DFT results

alpha-Al2O3 [R-3c], complex formed by a Ca atom occupying an Al lattice site and a missing O atom, charge 0, spin 1/2, about C1 symmetry, nucleus: O with 4 Al at 1.87 to 2.04 Å, 1.95 Å from the atom with the most spin by PBEsol on HSE06 geometries → isotropic ¹⁷O hyperfine coupling a -19.8 MHz, axial ¹⁷O hyperfine coupling b (A∥ = a + 2b) -4.18 MHz, quadrupole coupling eQVzz/h of ¹⁷O 1.38 MHz, net spin on the atom (in its Voronoi cell) 0.033 electrons
HfZrO4 [Pc], complex formed by a F atom occupying an O lattice site and a La atom occupying a Zr lattice site, polar orthorhombic phase, Hf and Zr in alternate (001) planes, charge +1, spin 1/2, on the O site with 2 Hf and 1 Zr at a mean 2.11 Å, about C1 symmetry, nucleus: O with 1 O at 2.07 Å, 1 Hf at 2.09 Å, 1 Zr at 2.12 Å and 1 La at 2.32 Å, with the most spin by PBEsol on HSE06 geometries (remark: a lower, rearranged state exists) → isotropic ¹⁷O hyperfine coupling a -39.4 MHz, axial ¹⁷O hyperfine coupling b (A∥ = a + 2b) -69.7 MHz, quadrupole coupling eQVzz/h of ¹⁷O -6.77 MHz, net spin on the atom (in its Voronoi cell) 0.436 electrons
alpha-quartz SiO2 [P3221], complex formed by a C atom occupying a Si lattice site and a Zr atom occupying a Si lattice site, charge -1, spin 1/2, about C1 symmetry, nucleus: O with 1 C at 1.31 Å and 1 Zr at 2.00 Å, 1.31 Å from the atom with the most spin by HSE (remark: a lower, rearranged state exists) → isotropic ¹⁷O hyperfine coupling a -70.7 MHz, axial ¹⁷O hyperfine coupling b (A∥ = a + 2b) -16.7 MHz, quadrupole coupling eQVzz/h of ¹⁷O -7.73 MHz, field-gradient asymmetry η 0.32, net spin on the atom (in its Voronoi cell) 0.096 electrons, net s spin on the atom (in its PAW sphere) 0.008 electrons
monoclinic ZrO2, Pt atom occupying a Zr lattice site, charge -1, spin 1/2, about C1 symmetry, nucleus: O with 2 Zr at 1.99 to 2.07 Å and 1 Pt at 2.28 Å, 2.28 Å from the atom with the most spin by r2SCAN on HSE06 geometries (remark: this charge is never the stable one; in a test radical the isotropic part was over 25% off the all-electron value) → isotropic ¹⁷O hyperfine coupling a -115 MHz, axial ¹⁷O hyperfine coupling b (A∥ = a + 2b) -18.6 MHz
cubic Y2O3 [Ia-3], Co on Y's site, charge -2, spin 1, on the Y site with 6 O at a mean 2.28 Å, about C1 symmetry, nucleus: O with 3 Y at 2.16 to 2.23 Å, 2.86 Å from the atom with the most spin by HSE → isotropic ¹⁷O hyperfine coupling a -3.67 MHz, axial ¹⁷O hyperfine coupling b (A∥ = a + 2b) -1.58 MHz, quadrupole coupling eQVzz/h of ¹⁷O -0.77 MHz, field-gradient asymmetry η 0.70, net spin on the atom (in its Voronoi cell) 0.014 electrons, net s spin on the atom (in its PAW sphere) 0.001 electrons
MgO [Fm-3m], B on Mg's site next to F on O's site, charge -1, spin 1/2, about Cs symmetry, nucleus: O with 6 Mg at 2.09 to 2.13 Å, 3.02 Å from the atom with the most spin, mean of 2 alike by PBEsol on HSE06 geometries → isotropic ¹⁷O hyperfine coupling a -11.2 MHz, axial ¹⁷O hyperfine coupling b (A∥ = a + 2b) -1.80 MHz, quadrupole coupling eQVzz/h of ¹⁷O 0.29 MHz, net spin on the atom (in its Voronoi cell) 0.013 electrons
m-HfO2, complex formed by an In atom occupying a Hf lattice site and a Ta atom occupying a Hf lattice site, charge -1, spin 1/2, about C1 symmetry, nucleus: O with 3 Hf at 2.16 to 2.25 Å and 1 Ta at 2.17 Å, 2.17 Å from the atom with the most spin by HSE → isotropic ¹⁷O hyperfine coupling a 1.39 MHz, axial ¹⁷O hyperfine coupling b (A∥ = a + 2b) -3.96 MHz, quadrupole coupling eQVzz/h of ¹⁷O -1.06 MHz, field-gradient asymmetry η 0.55, net spin on the atom (in its Voronoi cell) 0.041 electrons, net p spin on the atom (in its PAW sphere) 0.009 electrons
InP, complex formed by an O atom occupying a P lattice site and an O atom occupying a P lattice site, charge +1, spin 1/2, about Cs symmetry, nucleus: O with 4 In at 2.27 to 2.43 Å, part of the defect, 2.43 Å from the atom with the most spin by HSE (remark: this charge is never the stable one) → isotropic ¹⁷O hyperfine coupling a -107 MHz, axial ¹⁷O hyperfine coupling b (A∥ = a + 2b) -9.38 MHz, quadrupole coupling eQVzz/h of ¹⁷O 1.67 MHz, field-gradient asymmetry η 0.12, net spin on the atom (in its Voronoi cell) 0.086 electrons, net s spin on the atom (in its PAW sphere) 0.012 electrons
rutile SnO2 [P42/mnm], Ni on Sn's site, charge -2, spin 1, about D2h symmetry, nucleus: O with 2 Sn at 1.99 to 2.01 Å and 1 Ni at 2.09 Å, 2.09 Å from the atom with the most spin, mean of 4 alike by PBEsol on HSE06 geometries (remark: not a gapped ground state in this method) → isotropic ¹⁷O hyperfine coupling a -21.3 MHz, axial ¹⁷O hyperfine coupling b (A∥ = a + 2b) -6.14 MHz, quadrupole coupling eQVzz/h of ¹⁷O 6.31 MHz, net spin on the atom (in its Voronoi cell) 0.076 electrons
α-quartz GeO2 [P3121], Y on Ge's site next to Y on Ge's site, charge -1, spin 1/2, about C1 symmetry, nucleus: O with 1 Ge at 1.81 Å, with the most spin by DD-PBE0 on HSE06 geometries (remark: this charge is never the stable one) → isotropic ¹⁷O hyperfine coupling a -44.9 MHz, axial ¹⁷O hyperfine coupling b (A∥ = a + 2b) -135 MHz, quadrupole coupling eQVzz/h of ¹⁷O -14.6 MHz, net spin on the atom (in its Voronoi cell) 0.913 electrons
bixbyite In2O3 [Ia-3], complex formed by a N atom occupying an O lattice site and a Ti atom occupying an In lattice site, charge +3, spin 1/2, on the In site with 6 O at a mean 2.19 Å, about C1 symmetry, nucleus: O with 4 In at 2.09 to 2.30 Å, 3.24 Å from the atom with the most spin by PBEsol on HSE06 geometries → isotropic ¹⁷O hyperfine coupling a -1.99 MHz, axial ¹⁷O hyperfine coupling b (A∥ = a + 2b) -2.58 MHz, quadrupole coupling eQVzz/h of ¹⁷O -1.86 MHz, net spin on the atom (in its Voronoi cell) 0.015 electrons
zircon-type HfSiO4, complex formed by a P atom occupying a Si lattice site and the H interstitial, charge -1, spin 1/2, about C1 symmetry, nucleus: O with 1 P at 1.70 Å and 2 Hf at 2.10 to 2.11 Å, 1.7 Å from the atom with the most spin by HSE (remark: this charge is never the stable one) → isotropic ¹⁷O hyperfine coupling a -31.3 MHz, axial ¹⁷O hyperfine coupling b (A∥ = a + 2b) -10.6 MHz, quadrupole coupling eQVzz/h of ¹⁷O -3.71 MHz, field-gradient asymmetry η 0.49, net spin on the atom (in its Voronoi cell) 0.071 electrons, net s spin on the atom (in its PAW sphere) 0.004 electrons